With MACE-MPA-0+D3(BJ) (machine-learned potential), we obtain for chalcopyrite CuAlTe2 (+3% (100) biaxial strain) an energy relative to the unstrained structure of 9.090 meV/atom and a half-trace of the in-plane stress tensor (compression negative) of 1.728 GPa.